Computed values

Formula  Space group  System  Functional  Remark  Result
intermetallic Pt4CuGa  C2/m, #12  -  PET-MAD-S 1.6 (machine-learned potential)  without LO-TO splitting  top optical phonon 229 cm-1
intermetallic CrIr3 (111)  Pm-3m, #221  slab thickness = 8.7 Å  mBEEF  -  density of states within about 0.2 eV of the Fermi level 1.054 states/eV per atom; spin polarisation near the Fermi level 1.78 %; largest spin moment on one atom 2.830 μB
BaMnP2Se8 (11-20)  P-3, #147  slab thickness = 9.1 Å  DFT (PBEsol)  -  work function 5.34 eV
lead tin mercury sulfide (Pb2Sn3HgS6)  P1, #1  neutral S antisite on the Sn site (site 1 of 3), 36-atom cell, chemical potentials of the pure elements  hybrid DFT (HSE06)  doubtful: it includes the strain energy of another functional's geometry  defect formation energy 0.77 eV
D022 TaPd3  -  Pb incorporated on the Ta sublattice, sublattice concentration 1/9  hybrid DFT (HSE06)  -  density of states within about 0.4 eV of the Fermi level 0.292 states/eV per atom
yttrium fluoride (YF3)  P-3c1, #165  neutral interstitial Li, 24-atom host supercell  DFT (r2SCAN)  -  net spin moment of the cell 1 μB; largest spin moment on one atom 0.153 μB
lutetium tin oxide (Lu2Sn2O7)  Fd-3m, #227  -  ωB97X  -  calculated widest gap near the Fermi level 9.563 eV; calculated gap between filled and empty levels 9.563 eV
cobalt oxide (CoO2)  R-3m, #166  freestanding sheet, 1L nanosheet  r2SCAN+D3(BJ)  -  net moment 0.33 μB/atom
scandium chromium arsenide (ScCrAs2)  R-3m, #166  (11-20) face, slab thickness = 5.6 Å  mBEEF  -  net moment 0.82 μB/atom
intermetallic WMo (010)  Amm2, #38  slab thickness = 8.9 Å  DFT (r2SCAN)  -  work function 4.78 eV
intermetallic NbRuCoAl  P4mm, #99  neutral Co antisite on the Ru site (next to 4 Al, 1 Co, 4 Nb and 5 Ru), 48-atom cell, chemical potentials of the pure elements  DFT (r2SCAN)  not the ground state  defect formation energy 0.82 eV
Sn2Ge3C  Cm, #8  -  DFT (PBEsol)  -  volume 21.9 Å³/atom
silver aluminum gallium telluride (Ag2AlGaTe4)  Pc, #7  -  hybrid DFT (HSE06)  doubtful  calculated band gap 0.23 eV
intermetallic V3Mo2Ru (010)  Cmmm, #65  slab thickness = 19.2 Å  SG4  -  density of states within about 0.2 eV of the Fermi level 0.725 states/eV per atom
SiSn  Cm, #8  -  DFT (PBEsol)  -  calculated widest gap near the Fermi level 0.358 eV; calculated gap between filled and empty levels 0.358 eV
C  R-3m, #166  substitutional S dopant (site 1 of 2), 6.25% S substitution  r2SCAN+rVV10  doubtful  lattice constant c 21.82 Å
thorium thallium gold selenide (ThTlAuSe3)  Cmcm, #63  -  PET-OMat-S (machine-learned potential)  -  volume 28.9 Å³/atom
Mg3BN3 (0001)  P63/m, #176  slab thickness = 11.2 Å  WC  -  electron affinity 2.89 eV
CdSe  Fm-3m  -  DFT (LDA)  -  density of states within about 0.4 eV of the Fermi level 0.338 states/eV per atom
intermetallic Ba2Au6ZnGa  R-3m, #166  Cd incorporated on the Ga sublattice, sublattice concentration 1/4  DFT (r2SCAN)  -  density of states within about 0.4 eV of the Fermi level 0.388 states/eV per atom
Al2B3As3Sb2 (010)  Imm2, #44  slab thickness = 7.5 Å  HLE17  doubtful: the cells may differ in a second way, such as a distortion that only some of them made, so their differences needn't come from the stated change  density of states within about 0.2 eV of the Fermi level 0.184 states/eV per atom
MgZnO2  Pmma  (100) surface, 6.4 Å film  DFT (r2SCAN)  -  electron affinity 2.47 eV
intermetallic WMoSn  I4/mmm, #139  -  DFT (LDA)  -  density of states within about 0.4 eV of the Fermi level 0.409 states/eV per atom
strontium magnesium platinum germanide (SrMg2PtGe)  I4mm, #107  -  hybrid DFT (HSE06)  -  calculated band gap 0.00 eV